## clean GaAs(111)A-2×2, neutral S atom on As's site, 1.66 nm² cell
rev-vdW-DF2//r2SCAN+rVV10 results
remark: r2SCAN+rVV10 missed its lab check; may include the trapping of the dopant's carrier
E<sub>seg</sub> (layer 6 → layer 2, threefold site), negative if favorable: -0.35 eV
E<sub>seg</sub>(6→4), negative = favourable: -0.07 eV